Relaxed structures from a DFT study of the gas-phase protolysis SiF4 + H2O2 → SiF3OOH + HF

They can include metastable forms and fragments. Learned potentials proposed many of the starting structures.

A free molecule (3 F, 1 H, 2 O and 1 Si atoms, singlet), relaxed in ωB97X-D3(BJ):
7
pbc="F F F"
O 0.8 -1.322 0.638
H 0.201 -1.806 1.231
O -0.095 -1.006 -0.452
Si -0.184 0.634 -0.361
F 1.215 1.327 -0.516
F -1.119 1.075 -1.544
F -0.818 1.099 1.003
